Simulation summary

[r²SCAN+rVV10] pristine Ru(0001) surface, reaction NMe2* → NMe* + CH3* (ligand's decomposition on a metal; following HNMe2 → NMe2* + H), 1.01 nm² cell: TS bond length of the N–C bond that is cleaved = 1.96 Å, lower bound on the magnitude of the imaginary frequency at the transition state = 622 1/cm
[r²SCAN+rVV10] pristine Cu(111), reaction C4H10N* → C4H9* + HN* at a full inhibitor layer of butylamine (bound by BuNH2 → C4H10N* + ½ H2; 6.1 per nm²), 1.48 nm² cell: dTS(N–C) of the bond cleaved in the reaction = 2.20 Å, lower bound on ν_imag of the transition state = 379 1/cm